CaMg3Cd2Bi4 (P2/m) was studied in r2SCAN+rVV10, where its energy of formation equals -0.4 eV/atom.
Within r2SCAN, WMoN4 (P-6m2) is found to have an energy of formation of -0.4 eV/atom.
Be1 Hf1 Ni1 S4 (Pnma) (spin-unpolarized) was studied in r2SCAN+rVV10, where its energy of formation equals -1.1 eV/atom.
Ba1 Cr2 F12 Mn2 (P-4m2) was studied in r2SCAN, where its energy of formation equals -3.2 eV/atom.
Within r2SCAN+rVV10, Hg1 Nb1 Se3 (P1) is found to have an energy of formation of -0.7 eV/atom.
Within r2SCAN+U, Mn1 O2 Sr1 (Pnma) is found to have an energy of formation of -2.5 eV/atom.
Cl1 F5 Mn3 (Cmmm) was studied in r2SCAN+U, where its energy of formation equals -2.7 eV/atom.
Within r2SCAN, H8 Mn8 Sn1 Ti11 (C2/m) is found to have an energy of formation of -0.3 eV/atom.
Experimentally, Sb2 Se5 Sn2 (phase not stated) has a formation enthalpy of -338.6 kJ/mol (298 K, EMF). Within optB86b-vdW, Sb2 Se5 Sn2 (P-3m1) is found to have an energy of formation of -0.3 eV/atom.
Within r2SCAN, FeAlB (Cmcm) is found to have an energy of formation of -0.2 eV/atom.
Within r2SCAN, Ga2 N1 (P21212) is found to have an energy of formation of -0.4 eV/atom.
BaHgGe2O6 (P-1) was studied in r2SCAN, where its energy of formation equals -1.9 eV/atom.
Within r2SCAN, Ba1 Mn1 Sb1 Se4 (P21/c) is found to have an energy of formation of -1.0 eV/atom.
Within r2SCAN, Cu1 Ni4 Pt1 (Amm2) is found to have an energy of formation of 0.0 eV/atom.
Al1 Hf6 P2 (P-62c) was studied in r2SCAN+rVV10, where its energy of formation equals -0.8 eV/atom.
Cu1 Fe2 S2 Se2 Tl1 (Ccc2) was studied in r2SCAN, where its energy of formation equals -0.5 eV/atom.